Calculated properties

ScIn3O6 (space group Cm) | DFT-r2SCAN | formation energy per atom -2.29 eV atom⁻¹
TiWCo6 (space group P4/mmm), Hf substituting for Ti, 1 in 4 | DFT-r2SCAN | N(E) within ~0.4 eV of EF 0.832 states/eV per atom
stannite Cu2ZnGeS4 (space group I-42m), neutral S vacancy, 32-atom cell, from the pure elements | PET-OMat-S (machine-learned potential) | E_form 1.85 eV
KAgIn2Se4 (space group I-4) | DFT-PBE (remark: doubtful) | static dielectric constant 11.4